First-principles data

Within PET-OMAD-S+D3(BJ) (machine-learned potential), copper aluminum telluride [Pm] (remark: doubtful) is found to have a bulk modulus of 41 GPa.